Task: estimate the r2SCAN meta-GGA result for ZnBi2O6 (P4_2/mnm, tetragonal).
Answer: bulk modulus K 148 GPa

Task: estimate the r2SCAN+rVV10 result for MgCuSi3N5 (Cc, monoclinic).
Answer: bulk modulus K 197 GPa

Q: What does r2SCAN+rVV10 give for Sn5Nb16C12 (P-6m2, hexagonal)?
A: The bulk modulus K is 207 GPa.

Task: estimate the r2SCAN+rVV10 result for ReBe3O3N2H (Pm, monoclinic).
Answer: bulk modulus K 193 GPa

Task: estimate the r2SCAN+rVV10 result for ordered LaAs0.5P0.5 (R-3m, rhombohedral).
Answer: bulk modulus K 75 GPa

Q: What does r2SCAN+U give for Ni5O2(OH)4F2 (P2/m)?
A: The bulk modulus K is 101 GPa.

Task: estimate the r2SCAN meta-GGA result for lanthanum oxytelluride (I4/mmm, tetragonal).
Answer: bulk modulus K 72 GPa

Q: What does r2SCAN meta-GGA give for Ni2Co10Ta3Ge (Fmmm, orthorhombic)?
A: The bulk modulus K is 239 GPa.